Simulation summary

When BeO (space group P63mc) (wurtzite structure, in shear on (10-10) along [-12-10], other stresses relaxed) is calculated with r²SCAN, the shortest Be–O bond length at peak stress among bonds present in the unstrained crystal is 1.59 Å and the maximum Be–O bond length at peak stress (bonds as defined in the unstrained crystal) is 1.77 Å.